Simulation summary

Crystal	Space group	Theory	Result
Ni2AuSi4	R-3m, rhombohedral	r²SCAN	first-neighbor distance r(Ni–Si) 2.28 angstrom; first-neighbor distance r(Ni–Au) 2.53 angstrom
CsNaRu2O8	C2/m, monoclinic	r²SCAN	first-neighbor distance r(Ru–O) 1.71 angstrom; first-neighbor distance r(Na–O) 2.31 angstrom; first-neighbor distance r(Cs–O) 3.07 angstrom
K2MgMnF6	P4/mmm, tetragonal	r2SCAN+U	first-neighbor distance r(Mg–F) 1.97 angstrom; first-neighbor distance r(Mn–F) 2.05 angstrom; first-neighbor distance r(K–F) 2.89 angstrom
Sc3Si	P4_2/n, tetragonal	r²SCAN	first-neighbor distance r(Sc–Si) 2.77 angstrom